Simulation summary

Crystal & Symmetry & Case & Functional & Remark & Formation energy [eV] \\
\hline
Fe$_{2}$Pd & Fd$\bar{3}$m, cubic & neutral antisite Fe on the Pd sublattice, 24-site supercell, μ_Pd at the Pd-rich limit & rMS-RPBEl & doubtful: it includes the strain energy of another functional's geometry & 1.03 \\
VCoGe & F$\bar{4}$3m, cubic & neutral antisite vanadium on the Co sublattice, relative to the pure elements, supercell of 24 atoms & GGA-PBEsol & - & 3.93 \\
Hf3NbAl8 & R3m & neutral Nb-on-Al antisite (site 2 of 4), 48-atom cell, from the pure elements & r2SCAN+SOC & doubtful: it includes the strain energy of another functional's geometry & 0.57 \\
Hf$_{3}$Zr$_{3}$CN$_{5}$ & Pmm2, orthorhombic & neutral antisite Hf on the Zr sublattice (site 3 of 3), relative to the pure elements, supercell of 24 atoms & SevenNet-0 (machine-learned potential) & - & -0.20 \\
HfTa2Nb3N6 & P-6m2 & neutral Hf-on-Ta antisite, 48-atom cell, from the pure elements & GGA-PBEsol & - & -1.00 \\
Sr$_{2}$RuRhSi$_{2}$ & P$\bar{4}$m2, tetragonal & neutral antisite Rh on the Si sublattice, relative to the pure elements, supercell of 24 atoms & PET-MAD-S 1.6 (machine-learned potential) & - & 2.49 \\
Rh$_{3}$Co & P6$_{3}$/mmc, hexagonal & neutral Co vacancy, 24-site supercell, μ_Co at the Co-rich limit & PET-OMat-S (machine-learned potential) & - & 1.45 \\
Sb$_{6}$S$_{2}$Te$_{7}$ & P$\bar{1}$, triclinic & neutral Te vacancy (site 2 of 4), relative to the pure elements, supercell of 30 atoms & DFT-LDA & - & 1.46 \\
CaSb$_{3}$ & C2/m, monoclinic & neutral antisite Ca on the Sb sublattice (3-fold site), 32-site supercell, μ_Sb at the Sb-rich limit & GGA-PBEsol & - & 0.85 \\
Fe4Ni3 & P-1 & neutral Fe vacancy (site 1 of 5), 28-atom cell, Fe-rich & r2SCAN+rVV10 & doubtful: it includes the strain energy of another functional's geometry & 1.69 \\
ordered Bi$_{2}$S$_{1.5}$Te$_{1.5}$ & Cm, monoclinic & neutral antisite S on the Te sublattice (site 2 of 3), relative to the pure elements, supercell of 30 atoms & PET-OMat-S+D3(BJ) (machine-learned potential) & - & -0.28 \\
CaNi$_{2}$Ga & P6$_{3}$/mmc, hexagonal & neutral antisite Ni on the Ga sublattice, relative to the pure elements, supercell of 32 atoms & optB86b-vdW & doubtful: it includes the strain energy of another functional's geometry & 1.17 \\
SrYAgSe$_{3}$ & P2$_{1}$/m, monoclinic & neutral antisite Ag on the Sr sublattice, relative to the pure elements, supercell of 24 atoms & r²SCAN & - & 5.31 \\
SrSnO$_{3}$ (strontium stannate) & P2$_{1}$/m, monoclinic & neutral O vacancy (site 1 of 3), relative to the pure elements, supercell of 30 atoms & r²SCAN & - & 2.79 \\
Li$_{2}$SO$_{4}$ (lithium sulfate) & Cmcm, orthorhombic & neutral S vacancy, relative to the pure elements, supercell of 42 atoms & GGA-PBEsol & - & 8.75 \\
Cd4SnS3Te2 & Cm & neutral Cd vacancy (site 4 of 4), 30-atom cell, from the pure elements & OFR2 & doubtful: it includes the strain energy of another functional's geometry & 0.76 \\
K$_{2}$BaMnV$_{2}$O$_{8}$ & P$\bar{3}$m1, trigonal & neutral antisite Ba on the K sublattice, relative to the pure elements, supercell of 28 atoms & vdW-DF & doubtful: it includes the strain energy of another functional's geometry & -0.57 \\
Mg$_{3}$Ru$_{3}$Ga$_{2}$B & P$\bar{6}$2m, hexagonal & neutral antisite Mg on the Ru sublattice, relative to the pure elements, supercell of 27 atoms & MACE-MPA-0 (machine-learned potential) & - & 0.57 \\
Ti5Mo3 & Pmm2 & neutral Mo-on-Ti antisite (site 4 of 4), 32-atom cell, Mo-rich & vdW-DF3-opt1 & doubtful: it includes the strain energy of another functional's geometry & -0.20 \\
InGaPSb & I212121 & neutral In-on-P antisite, 32-atom cell, from the pure elements & r²SCAN & - & 1.94 \\
Sb$_{10}$Se$_{3}$ & R$\bar{3}$m, rhombohedral & neutral Sb vacancy (site 3 of 5), 52-site supercell, μ_Sb at the Sb-rich limit & PET-OMat-S (machine-learned potential) & doubtful: it includes the strain energy of another functional's geometry & 1.36 \\
RuCo$_{2}$Ni$_{3}$Al$_{6}$ & I4mm, tetragonal & neutral Al vacancy (site 2 of 3), relative to the pure elements, supercell of 24 atoms & r²SCAN & - & 3.24 \\
CsNaSe & P4/nmm, tetragonal & neutral H interstitial, relative to the pure elements, supercell of 24 atoms & MS0 & doubtful: it includes the strain energy of another functional's geometry & 1.70 \\
TiWB$_{2}$ & Amm2, orthorhombic & neutral antisite W on the Ti sublattice, relative to the pure elements, supercell of 28 atoms & SevenNet-0 (machine-learned potential) & - & 0.99 \\